orthorhombic NiCoGeSi (Pmmm), at 12 GPa by DFT (PBEsol) => density of states within about 0.2 eV of the Fermi energy 0.539 states/eV per atom, average band velocity magnitude at E_F 4.761 10⁵ m/s
orthorhombic Ti3HfO8 (Cmmm), +0.75% uniaxial strain along [010] by PET-OMat-S (machine-learned potential) => strain energy per atom 0.727 meV atom⁻¹, uniaxial stress (tension positive) 2.776 GPa
Nb2WMo2 (R-3m), -3% biaxial strain in the (0001) plane, other dimensions held by DFT (PBEsol) (remark: doubtful) => strain energy per atom 56.79 meV atom⁻¹
monoclinic Ga3InO6 (Cm), +3.6% biaxial strain in the (100) plane by DFT (PBE) => longest O–neighbour distance in the first coordination sphere 2.260 Å, out-of-plane strain ε_⊥ for the (100) orientation -6.810 %
monoclinic SnSi5Ge6 (Pm) by DFT (PBE) (remark: doubtful: the gap is so narrow that the bands may be inverted) => electron band mass 0.14 m_e
WSSe, sheet by vdW-DF-C09 => hole effective mass m_h* harmonically averaged over directions 0.465 m_e
TiNiSi2 (P4/mmm), +0.75% biaxial strain in the (110) plane by DFT (PBEsol) => atomic volume 13 Å³ per atom
Ti2NbVO8 (Cm), +1% biaxial strain in the (001) plane by PET-OMat-S+D3(BJ) (machine-learned potential) => atomic volume 13 Å³ per atom